Computed values

Within r2SCAN meta-GGA, In on Si's site with added H near the interface of HfO2/SiO2 on Si0.75Ge0.25(001) strained to Si (3.0 Å into the Si0.75Ge0.25 from interface 1, the upper (001) face of Si0.75Ge0.25 against SiO2) (remark: one site in one model; not checked against measurements) is found to have a binding energy (positive if bound) relative to interstitial H 6.6 Å into the Si0.75Ge0.25 (Fermi level at the VBM of Si0.75Ge0.25) of 1.00 eV, a binding energy (positive if bound) relative to interstitial H 6.6 Å into the Si0.75Ge0.25 (Fermi level at mid-gap of Si0.75Ge0.25) of 1.08 eV and a binding energy (positive if bound) relative to interstitial H 6.6 Å into the Si0.75Ge0.25 (Fermi level at the CBM of Si0.75Ge0.25) of 0.53 eV.